First-principles data

Compound	Space group	Case	Theory	Result
trigonal WHfN	P31m	-	PBE	near-Fermi-level density of states (DOS, window half-width ≈ 0.2 eV) 0.290 states/eV per atom
tetragonal AuPd₆Fe	P4/mmm	biaxially strained by +0.5% in the (110) plane	PBE	near-Fermi-level density of states (DOS, window half-width ≈ 0.2 eV) 0.983 states/eV per atom; spin polarization near the Fermi level -33.54 %; largest atomic spin magnetic moment 3.300 μB; strain energy per atom 0.640 meV atom⁻¹; avg. in-plane stress (+ = tension) 1.310 GPa
trigonal SnTiTe	P3m1	-	PBE	near-Fermi-level density of states (DOS, window half-width ≈ 0.2 eV) 0.617 states/eV per atom; average band velocity magnitude at EF 4.324 10⁵ m/s
trigonal TiTaS₃Te	P3m1	under 0.5 GPa pressure	PBE+D3(BJ)	near-Fermi-level density of states (DOS, window half-width ≈ 0.2 eV) 0.525 states/eV per atom
monoclinic Pt₂HfTe₆	C2/m	-	PBE	near-Fermi-level density of states (DOS, window half-width ≈ 0.2 eV) 0.300 states/eV per atom
orthorhombic Ir₂Mn₅Mo	Amm2	biaxially strained by +0.8% in the (010) plane	PBE	near-Fermi-level density of states (DOS, window half-width ≈ 0.2 eV) 1.159 states/eV per atom
orthorhombic NiCoSi	Amm2	lattice fixed to that of PtNiSi	r2SCAN	near-Fermi-level density of states (DOS, window half-width ≈ 0.2 eV) 0.539 states/eV per atom; spin polarization near the Fermi level -61.90 %; largest atomic spin magnetic moment 1.805 μB
tetragonal Al₂CuNi	P4mm	-	r2SCAN	near-Fermi-level density of states (DOS, window half-width ≈ 0.2 eV) 0.305 states/eV per atom; average band velocity magnitude at EF 6.780 10⁵ m/s